compound; case; functional; remark; ΔBE(O 1s) vs. O bonded to C in CO2(g) [eV]; O 1s XPS shift due to initial-state effects, relative to C-bound O in CO2 vapor [eV]; O 1s core-level shift minus its initial-state part, relative to O bonded to C in gas-phase CO2 [eV]
amorphous InGaZnO4 with 6.9 OH per nm²; "O atom (in CO2; bonded to C, and to In of the surface) of reacted CO2 (turned into CHO3 (with OH from the slab, on In and Zn)), coverage 0.86 per nm²"; r2SCAN ΔSCF on r2SCAN+rVV10 geometries; "not checked against measurements; one small patch, and a learned potential made the glass; the surface is metastable, as it has a lower form; other products may be lower"; -4.43; -2.03; -2.40